Within r2SCAN+rVV10, As$_{2}$LiSn$_{2}$ (R$\bar{3}$m) is found to have a volume of 23.3 Å³ per atom.
a GaIO$_{6}$Zn(11$\bar{2}$2) slab (P312) was studied in r2SCAN+rVV10, where its semilocal electron affinity equals 8.07 eV and its semilocal ionisation energy equals 8.56 eV.